[rSCAN] intermetallic In3W (space group Fm-3m, cubic) (remark: doubtful: it includes the strain energy of another functional's geometry): mixing energy relative to W and In in the Im-3m structure = 902.0 meV/atom